When Pt2Ga2Al in P-3m1 is calculated with r2SCAN, the theoretical bandgap energy is 0.00 eV.

When La2Ni2AsP in P-6m2 is calculated with HSE06, the cell volume per atom is 19.7 Å3/atom.

When NaLaVO4 in #129 (-0.75% uniaxial strain along [001]) is calculated with SevenNet-0 (machine-learned potential) (remark: not the ground state), the lowest ω_opt(Γ) (< 0 if imaginary) is 60.09 cm⁻¹.

When TlHSiF6 in #1 is calculated with TM, the theoretical bandgap energy is 5.39 eV.

We ran HSE06 on Rh4Bi4SeS3 in R3 and found that its calculated density is 10.01 g/cm3, its mean nearest-neighbor separation is 2.519 Å, its a is 8.767 Å, its c lattice constant is 10.64 Å, its mean nearest-neighbour (NN) distance of selenium for a coordination number of 4 is 2.554 Å and its mean nearest-neighbour (NN) distance of sulfur for a coordination number of 4 is 2.503 Å.

When NbVRu in #107 is calculated with PBEsol, the Debye temperature from elastic constants is 416.5 K.

When SnGe2C in #160 (at 4 GPa) is calculated with LDA, the density of states within about 0.2 eV of the Fermi energy is 0.048 states/eV per atom.

When hcp In in #194 is calculated with BEEF-vdW, the ρλ figure of merit for c-axis transport is 6.278 10⁻¹⁶ Ω m².

When Nb5Cr in #65 is calculated with HSE06, the formation energy is 0.23 eV atom⁻¹.

When B3As2N in #36 is calculated with PBEsol, the cell volume per atom is 10.6 Å3/atom.

When Be6TeO5 in #157 is calculated with DD-PBE0, the theoretical bandgap energy is 4.73 eV.

When MgAgGaSe3 in #8 is calculated with PBEsol, the Debye temperature from elastic constants is 201.5 K.